Computed values

formula & space group & case & measured & method & work function φ [eV] \\
\hline
CaCuAl4 & Cmcm & (021) surface & - & r²SCAN+rVV10 & 3.55 \\
(110)-oriented B2 ScCd surface & Pm$\bar{3}$m & - & - & r²SCAN & 3.96 \\
(103)-oriented Sc$_3$RuSi$_3$ surface & Pnma & - & - & r²SCAN & 3.80 \\
(201)-oriented B20 CoSi surface & - & treated as non-magnetic & CoSi (P213): work function 4.87 eV (polycrystal) & r²SCAN & 4.89 \\
(332)-oriented Hg$_8$In surface & I4/mmm & - & - & r²SCAN+rVV10 & 4.29 \\
(101)-oriented LaRhBi$_2$ surface & P4/nmm & - & - & r²SCAN+rVV10 & 4.10 \\
(100)-oriented In$_4$SbTe$_3$ surface & I4/mmm & - & - & r²SCAN+rVV10 & 4.45 \\
(010)-oriented K$_3$Tl$_3$Bi$_2$ surface & Cmcm & - & - & r²SCAN & 2.47 \\
(010)-oriented PtGe$_4$ surface & Ccce & - & - & r²SCAN & 4.73 \\
cubic Sc2MnH6 (111) surface & Fm-3m & - & - & r²SCAN & 2.51 \\
(210)-oriented AgTe$_2$ surface & Pa$\bar{3}$ & - & - & r²SCAN & 5.05 \\
(110)-oriented Ca$_2$Au$_3$In$_5$ surface & Cmc2$_1$ & - & - & r²SCAN+rVV10 & 3.59 \\
(012)-oriented CaIrIn$_4$ surface & Pmma & - & - & r²SCAN & 4.02 \\
(001)-oriented HfGe$_2$ surface & Cmcm & - & - & r²SCAN & 4.26 \\
(110)-oriented Ho$_5$BeS$_4$ surface & I4/m & - & - & r²SCAN & 2.75 \\
(061)-oriented Ti$_2$CuGe$_4$ surface & Cmcm & - & - & r²SCAN & 4.60 \\